indium niobate in Cmmm by DFT-LDA → electron band mass 0.67 m_0